DFT results

Crystal; Case; Theory; Remark; Stable charge with the Fermi level at the VBM of 4H-SiC [e]; Stable charge with the Fermi level at the CBM of 4H-SiC [e]
C interstitial near the SiO2/4H-SiC(1-100) interface; 2.4 Å into the 4H-SiC from interface 1, bonded to 1 C + 2 Si at charge +2, bonded to 1 C + 3 Si at charge -2; hybrid DFT (HSE06); "one site in one model; shallow levels aren't counted; the defect moves or rebonds away from this site; its depth differs with its charge"; 2; -2